Within LDA, a MoFe₂B₄(001) slab [Immm] (film 6.3 angstroms in thickness) (remark: doubtful: it includes the strain energy of another functional's geometry) is found to have a surface energy σ of 3.05 J m⁻². A neutral Pd-site vacancy in CsKPdBr₄ [Pmmm] (calculated in a cell of 28 atoms) was studied in r2SCAN, where its computed largest spacing between adjacent energy levels near the Fermi level equals 2.050 eV and its computed energy gap between occupied and unoccupied states equals 0.754 eV. Ge2Sn3SiN8 [Pm] was studied in PET-OMat-S+D3(BJ) (machine-learned potential), where its E_form equals -0.13 eV/atom. Within r2SCAN, the (11-20) surface of Ga3AlAs4 [R3m] (6.0 Å film) (remark: doubtful: it includes the strain energy of another functional's geometry) is found to have a surface energy σ of 0.80 J m⁻². Within PBEsol, neutral H in an interstitial position in Ga₂AlP₃ [Imm2] (supercell size: 30 atoms, reference: pure elements) is found to have a formation enthalpy of 1.83 eV. Within LAK, Na6BiSbO8 [P2] is found to have a computed electronic band gap of 1.65 eV. Within PBEsol, Pb2BiSb3O6S6 [P1] is found to have a bulk elastic modulus of 64 GPa. Within r2SCAN, FeTi2S4 [C2/m] (remark: doubtful: it includes the strain energy of another functional's geometry) is found to have an E_form of -1.22 eV/atom. A neutral Te-site vacancy in B1 BaTe (supercell of 32 atoms, under tellurium-rich conditions) was studied in MACE-MPA-0 (machine-learned potential), where its formation enthalpy equals 3.50 eV. Within LDA, a NiAuSn₈(010) slab [C222] (film 22.8 angstroms in thickness) is found to have a mean nearest-neighbor separation of 2.671 Å, a slab thickness between the outermost nuclei of 19.70 Å and a smallest interatomic separation of 2.594 Å. a CdHgSTe(112̄0) slab [P3m1] (film 4.4 angstroms in thickness) was studied in PBEsol, where its electron affinity χ equals 3.58 eV. Within SevenNet-l3i5 (machine-learned potential), FeCu₃ [P4/mmm] is found to have a polycrystalline shear modulus in the Voigt-Reuss-Hill approximation of 46.83 GPa, a modulus of elasticity (Hill average) of 129.6 GPa, a second-order elastic constant C11 of 291.2 GPa, a second-order elastic constant C12 of 113.8 GPa, a second-order elastic constant C13 of 153.5 GPa and a second-order elastic constant C33 of 247.3 GPa.